1. AlN (aluminum nitride), silicon–vacancy defect pair (Si_{Al}–V_{Al}), charge +1, spin 3/2, about C1 symmetry, nucleus: Al with 4 N at 1.86 to 1.92 Å, 4.6 Å from the atom with the most spin: hybrid DFT (HSE06) (remark: the ground state is unsure) quadrupole coupling eQVzz/h of ²⁷Al -4.75 MHz, field-gradient asymmetry η 0.62, net spin on the atom (in its Voronoi cell) -0.003 electrons, net s spin on the atom (in its PAW sphere) -0.003 electrons, net p spin on the atom (in its PAW sphere) -0.006 electrons, net d spin on the atom (in its PAW sphere) 0.004 electrons